Calculated properties

formula	space group	theory	ΔEg (smallest vertical gap minus band gap, HSE06 with SOC) [eV]	SOC-induced band gap narrowing (HSE06) [eV]
orthorhombic S3 Tl1 V1	Cmc2₁, orthorhombic	HSE06 with spin-orbit coupling	0.00	0.01
tetragonal Cd1 Si1 Te4 Tl2	I4̄2m, tetragonal	HSE06 with spin-orbit coupling	0.00	0.23
orthorhombic I1 Nb1 O2	Ama2, orthorhombic	HSE06 with spin-orbit coupling	0.18	0.01